PET-MAD-S 1.6 (machine-learned potential) predicts that Rh6Mg4InGa [I4/mmm] has a bulk elastic modulus of 130 GPa.
HSE gives intermetallic Mo2WAl [P4/mmm, no. 123] a bulk elastic modulus of 249 GPa.
GGA-PBEsol predicts that Rh2Pt3 [I4/mmm] has a bulk elastic modulus of 292 GPa.
HSE gives yttrium copper hafnium nitride (YCuHf2N4) [Cmcm, no. 63] a bulk elastic modulus of 209 GPa.
HSE gives YSe2 [P-1] a bulk elastic modulus of 62 GPa.
GGA-PBEsol gives intermetallic CaPd4In2Sn [R-3m, no. 166] a bulk elastic modulus of 109 GPa.
PET-OMat-S (machine-learned potential) gives Sc8C2Bi3Pb [Amm2] a bulk elastic modulus of 69 GPa.
GGA-PBEsol predicts that magnesium zirconium titanium oxide (Mg4Zr3TiO12) [P-1, no. 2] has a bulk elastic modulus of 175 GPa.
GGA-PBEsol predicts that ordered Mg0.5Zn0.5Se [Cm, no. 8] has a bulk elastic modulus of 56 GPa.
PET-OMat-S (machine-learned potential) gives Al3Cu5Pt4Ta2Ti2 [Fmm2, no. 42] a bulk elastic modulus of 160 GPa.
GGA-PBEsol gives AgCl6Cs2Fe double perovskite (remark: not the ground state) a bulk elastic modulus of 36 GPa.
SevenNet-0 (machine-learned potential) predicts that NiSnSb2 [P3m1] (remark: doubtful: it relaxed to a cell whose proportions differ from the given one's by over 8%) has a bulk elastic modulus of 50 GPa.
PET-OMAD-S (machine-learned potential) gives intermetallic Cs3Rb2AuBi2 [R-3m, no. 166] a bulk elastic modulus of 13 GPa.
GGA-PBEsol gives titanium chromium carbide (Ti2Cr2C3) [C2/m, no. 12] a bulk elastic modulus of 224 GPa.
HSE gives Sr2Ca2Pt2Pd [R3m] a bulk elastic modulus of 46 GPa.
MACE-MPA-0 (machine-learned potential) predicts that ordered Ta0.5Nb0.5Ni [Imma, no. 74] has a bulk elastic modulus of 152 GPa.